- gallium- and fluorine-doped tetragonal ZrO₂ (space group P42/nmc) with Ga on 12.5% of the cation sites and F on 6.25% of the anion sites, stress-free, one quasi-random Zr28Ga4O60F4 cell: HSE06 (remark: not checked against measurements; the tetragonal cell is distorted, and is tetragonal only on average) average high-frequency dielectric constant ε_∞ 4.46
- two-atom system of uncharged H and Ru in free space, lowest electronic state found, spin-unrestricted: scalar-relativistic CCSD(T) (remark: unlike r2SCAN's) net number of unpaired spins at a separation of 0.1 Å 1, net number of unpaired spins at a separation of 0.125 Å 1, net number of unpaired spins at a separation of 0.15 Å 1, net number of unpaired spins at a separation of 0.2 Å 1, net number of unpaired spins at a separation of 0.25 Å 1
- polar orthorhombic (Pca21) ZrO2 with La on 3.12% of the cation sites and Cl on 1.56% of the anion sites, stress-free, one quasi-random Zr31LaO63Cl cell: r²SCAN+rVV10 Born effective charge Z* of La (average) 4.34 e, Born effective charge Z* of Zr (average) 5.36 e, Born effective charge Z* of O (average) -2.69 e, Born effective charge Z* of Cl (average) -1.16 e
- clean (110) surface of NiAl, surface Al atom (bonded to 6 Ni and 3 Al, and to Cl of the adsorbate; 0.1 Å above the adsorbate-free surface's top heavy atom) beside intact adsorbed MoOCl4, coverage 1.08 per nm²: RPBE ΔSCF on r²SCAN+rVV10 geometries (remark: its lab check passed, but had no case like this; may be in another magnetic state; at best metastable, as a reacted form is lower) Al 2p3/2 chemical shift referenced to the substrate's own Al 2p3/2 line 0.39 eV
- Ir [Fm3̄m], freestanding 1.78 nm (111) film, 8 atomic layers, with 7.8 F atoms/nm² adsorbed in an ordered layer on the top face, 300 K, current along [10-1]: PBEsol + non-self-consistent spin-orbit coupling on rescaled r²SCAN geometries (remark: not checked against measurements) Sharvin conductance per unit width with E_F shifted by -0.2 eV 31.6 G₀/nm, Sharvin conductance per unit width with E_F shifted by -0.1 eV 31.0 G₀/nm, Sharvin conductance per unit width with E_F shifted by +0.1 eV 30.1 G₀/nm, Sharvin conductance per unit width with E_F shifted by +0.2 eV 28.9 G₀/nm
- O-substituted GaN (P63mc, N-site dopant fraction 6.25%, dopant concentration 2.7×10²¹ cm⁻³), periodic array of neutral dopants, at the undoped r2SCAN lattice: r2SCAN (remark: not checked against measurements) shift of the Fermi level relative to the conduction band edge due to spin-orbit coupling (rigid-band undoped host, same electron count) -0.001 eV
- O vacancy in a stack of amorphous ZrO₂ sandwiched between TiN(001) electrodes, 6.0 Å from the electrode's outer plane at interface 1, in the amorphous ZrO2, at a site bonded to 3 Zr, 8.6×10¹³ per cm²: LAK (remark: one site in one model; only metastable here) defect-to-electrode electron transfer (Bader charge analysis) 0.66
- MoF₆* → MoF₅* + F* on Mo(110) precovered with 10.7 H/nm², 1.12 nm² cell: rev-vdW-DF2 (remark: this method missed its lab check on clean surfaces' barriers; a bond is so stretched that an adsorbate may be little more than its pieces; an adsorbed state may be short-lived; a ligand has nearly left the adsorbed molecule; the barrier may be too low, as DFT didn't follow the whole path; no saddle was found on the path) barrier along the proposed path, relative to the adsorbed reactant 0.01 eV
- surface of dried amorphous SiO₂, with exposed Si atoms under strain and 1.4 free OH per square nanometre, C atom (bonded to 2 H and 2 C) of intact adsorbed EtCOOH, coverage 0.69 per nm²: PBEsol ΔSCF on r²SCAN+rVV10 geometries (remark: its lab check passed, but had no case like this; one small patch, and a learned potential made the glass; the surface is metastable, as it has a lower form; at best metastable, as a reacted form is lower) C 1s XPS binding energy referred to the vacuum level of the surface before adsorption and calibrated to a single measured peak 292.00 eV
- alpha-GaN, gallium–nitrogen divacancy, net spin 1 μB at charge +3 and 2 μB at charge +2: HSE06 (remark: the spin is unsure; may be a broken-symmetry spin state; such values missed their lab check) FWHM at 0 K of the luminescence from electron capture by a centre of charge +3 0.31 eV
- amorphous phase of InGaZnO₄ (3 K/ps quench), O atom (bonded to 1 In, 2 Ga and 1 Zn; 2.88 Å from the defect) at an O vacancy holding one H (charge +1; as H on metal; the missing O was bonded to 1 In, 1 Ga and 2 Zn; nearest metals Zn at 1.7 Å, Zn at 1.8 Å, Ga at 2.1 Å, In at 3.0 Å and Zn at 3.2 Å): r2SCAN (remark: not checked against measurements; a learned potential made the glass; includes a lasting rearrangement of the glass; without the cell's charged background, about 0.2 eV higher per unit of positive charge; with the core hole its sign may differ) O 1s XPS binding energy shift (initial-state approximation) referenced to the mean of all O sites in the defect-free film 0.52 eV, change in the atom's initial-state O 1s binding energy on introducing the defect 0.05 eV
- β-Si3N4(0001) with 6.0 Si-H and 6.0 NH per nm², recoil ejection of NH from the surface, kick along the outward normal to the group NH as a whole, which has 2 N-Si bonds to the surface and whose N lies 1.22 Å below the highest atom, 1.50 nm² cell at 0 K, one trajectory after a recoil of 11.21 eV: r²SCAN molecular dynamics PE gain (t = 80.44 fs) 8.69 eV, PE gain (t = 106.24 fs) 7.86 eV
- Ru(0001)-(2×2) with 0.25 ML of O in hcp sites, C atom (bonded to 3 H and In; one of 3 alike) of intact adsorbed InMe3, coverage 0.99 per nm²: r²SCAN ΔSCF on r²SCAN+rVV10 geometries (remark: its lab check passed, but had no case like this; at best metastable, as a reacted form is lower) C 1s XPS peak position on a Fermi-referenced binding-energy scale calibrated with one measured line 282.54 eV
- gas-phase dissociative ionization e⁻ + SiH(vinyl) → SiH⁺ + C2H3 + 2 e⁻: CCSD(T)//ωB97X-D3(BJ) (remark: not checked against measurements) thermochemical onset at 0 K 11.51 eV
- native cobalt oxide, modelled as wurtzite CoO(0001) with 5.7 bridging OH/nm², reaction O-H* + Ru(EtCp)2 → O-Ru(EtCp)* + EtCpH (Ru(EtCp)2 = bis(ethylcyclopentadienyl)ruthenium) at a full inhibitor layer of acetylacetone (enol) (bound by Hacac + OH* → C5H7O2* + H2O; 2.8 per nm²), less one molecule per cell,, 1.40 nm² cell, gas at 10 Pa: transition-state theory on rev-vdW-DF2//r²SCAN+rVV10 (remark: not checked against measurements; an unconfirmed saddle; its electronic state is in doubt; other bonds change too; this method nearly closes the oxide's gap; with estimated vibrations) common logarithm of the net per-site reaction rate in s⁻¹ at 150 °C, competition from other reactions ignored -24.9, common logarithm of the net per-site reaction rate in s⁻¹ at 250 °C, competition from other reactions ignored -20.3, common logarithm of the net per-site reaction rate in s⁻¹ at 350 °C, competition from other reactions ignored -17.2
- GaAs [F4̄3m], ordered Cd-for-Ga substitution (1 per 8 Ga sites), neutral Ga7CdAs8 cell of symmetry F-43m, in tension along [111], other stresses relaxed: r2SCAN (remark: on a k-mesh that may miss the band edges) calculated bandgap between the highest occupied and lowest unoccupied states when strained 0% in tension (zero if the guest species contributes free carriers) 0.00 eV, calculated bandgap between the highest occupied and lowest unoccupied states when strained 1% in tension (zero if the guest species contributes free carriers) 0.00 eV, calculated bandgap between the highest occupied and lowest unoccupied states when strained 2.5% in tension (zero if the guest species contributes free carriers) 0.00 eV, calculated bandgap between the highest occupied and lowest unoccupied states when strained 5% in tension (zero if the guest species contributes free carriers) 0.00 eV, calculated bandgap between the highest occupied and lowest unoccupied states when strained 7.5% in tension (zero if the guest species contributes free carriers) 0.00 eV, calculated bandgap between the highest occupied and lowest unoccupied states when strained 10% in tension (zero if the guest species contributes free carriers) 0.00 eV